Calculated properties

Q: What does a mean-field microkinetic model on optB88-vdW//rev-vdW-DF2 (worse than guessing on published processes) give for plasma-free ALD of Ir metal on Ir(111) by successive pulses of IrCl(CO)3, O2 and CH3OH (doses: 10 Pa for 2 s then 100 Pa for 10 s then 100 Pa for 10 s, with 5 s purges) (remark: this model missed its lab check; the model has no sink for the precursor's carbon, so any that stays limits growth; self-limited growth; growth may be false, as it's under a layer whose volatility is assumed)?
A: The net Ir deposition per ALD cycle at 200 °C is 3.0 atoms/nm².